{"compound": "tetragonal Ba2PdCu3Ge4", "space_group": "P-4m2, #115", "method": "DFT-r2SCAN", "minimum Cu–Ge interatomic distance [Å]": 2.53, "minimum Pd–Ge interatomic distance [Å]": 2.53, "minimum Ba–Ge interatomic distance [Å]": 3.41}